Simulation summary

With HISS+SOC, we obtain for a sheet of HfSn2S2Se4 [C2/m] (1 layer) an ionization energy of 6.7 eV.

With r2SCAN, we obtain for the (010) face of CdSnO₃ (cadmium metastannate) [P2₁/m] (8.1 Å film) an ionization energy of 6.0 eV.